Computed values

| Compound | Symmetry | Theory | Average distance from the P site to its 4 nearest neighbors [angstrom] |
|---|---|---|---|
| Rb2AgPO4 | P21/m | GGA-PBEsol | 1.561 |
| InGaAlP3 | Cm | GGA-PBE | 2.449 |
| ordered In0.75Ga0.25P | Cm | GGA-PBEsol | 2.500 |
| LiPSe2 | Cm | DFT-LDA | 2.471 |
| AlGa3P2Sb2 | Cm | rev-vdW-DF2 | 2.382 |
| Ga2AlP3 | Cm | GGA-PBEsol | 2.360 |